Computed values

When tetragonal Ni2CuSn (I4/mmm) ((001) plane strained biaxially by +2%) is calculated with HSE (remark: doubtful: it relaxed to a cell whose proportions differ from the given one's by over 8%; without LO-TO splitting), the highest Γ-point phonon frequency is 232 cm⁻¹.
When orthorhombic Cd2Hg3S3Se2 (Imm2) is calculated with PET-OMAD-S (machine-learned potential) (remark: without LO-TO splitting), the highest Γ-point phonon frequency is 261 cm⁻¹.
When tetragonal AgZnPO4 (silver zinc phosphate) (I-4) ((001) plane strained biaxially by +0.8%) is calculated with GGA-PBEsol (remark: without LO-TO splitting), the highest Γ-point phonon frequency is 988 cm⁻¹.
We ran GGA-PBEsol on A15 trichromium silicide ((001) plane strained biaxially by -2.4%) (remark: without LO-TO splitting) and found that its highest Γ-point phonon frequency is 469 cm⁻¹.
We ran PBE0 on monoclinic InGa3P4 (Pm) (external pressure of 3 GPa) (remark: without LO-TO splitting) and found that its highest Γ-point phonon frequency is 406 cm⁻¹.
When CrIr5 (Cmmm) (on the lattice of CrCu5) is calculated with r²SCAN (remark: without LO-TO splitting), the highest Γ-point phonon frequency is 321 cm⁻¹.
When tetragonal LaYGa2 (P4/mmm) is calculated with HSE (remark: without LO-TO splitting), the highest Γ-point phonon frequency is 156 cm⁻¹.
We ran HSE on Sc4RuAg3 (P4/mmm) (remark: without LO-TO splitting) and found that its highest Γ-point phonon frequency is 309 cm⁻¹.
We ran r²SCAN on MgCd3S2Se2 (R3m) (at 1.5 GPa) (remark: without LO-TO splitting) and found that its highest Γ-point phonon frequency is 329 cm⁻¹.
When tetragonal La4Ga2N (I4/mmm) is calculated with PET-MAD-S 1.6 (machine-learned potential) (remark: without LO-TO splitting), the highest Γ-point phonon frequency is 253 cm⁻¹.
We ran GGA-PBEsol on NiAgCu3 (Imm2) (remark: without LO-TO splitting) and found that its highest Γ-point phonon frequency is 258 cm⁻¹.
When AgPbSeF (P4/nmm) (-1.5% biaxial strain in the (001) plane, other dimensions held) is calculated with r²SCAN (remark: without LO-TO splitting), the highest Γ-point phonon frequency is 265 cm⁻¹.
We ran r²SCAN on rhombohedral RbBiSTe (R3m) (remark: without LO-TO splitting) and found that its highest Γ-point phonon frequency is 206 cm⁻¹.
When vacancy-ordered double perovskite rubidium hexabromoplatinate is calculated with GGA-PBEsol (remark: without LO-TO splitting), the highest Γ-point phonon frequency is 237 cm⁻¹.
When tetragonal Tl2GeS (I-42d) is calculated with LDA (remark: without LO-TO splitting), the highest Γ-point phonon frequency is 220 cm⁻¹.
When orthorhombic Cs2GeP2 (Ibam) ((100) plane strained biaxially by -2.4%) is calculated with r²SCAN (remark: without LO-TO splitting), the highest Γ-point phonon frequency is 369 cm⁻¹.